Compound; Symmetry; Method; Remark; ω_max(Γ) [cm-1]
Sc6Rh7Al16; Fm-3m, #225; r2SCAN; without LO-TO splitting; 388
C12H8MnN2O4; C2/c, #15; r²SCAN+rVV10; without LO-TO splitting; 3251
K2SnSe3; P-1, #2; r²SCAN+rVV10; without LO-TO splitting; 269
BaLaAgO3; P21/m, #11; r2SCAN; without LO-TO splitting; 559
ZnMnIrO6; P-31c; r²SCAN+U; without LO-TO splitting; 713
TeSe2; C2, #5; r²SCAN+rVV10; without LO-TO splitting; 195
Ag3Mn3TiS8; R-3m, #166; r2SCAN; without LO-TO splitting; 309
Ta5Ge3; I4/mcm; r2SCAN; without LO-TO splitting; 301
Rb2PrCl5; Pnma, #62; r²SCAN+rVV10; without LO-TO splitting; 248
Er2Be2GeO7; P-421m, #113; r2SCAN; without LO-TO splitting; 993
MgMoO4; Cmcm; r2SCAN; without LO-TO splitting; 971
MnTi4(PO4)6; R-3, #148; r²SCAN+U; without LO-TO splitting; 1259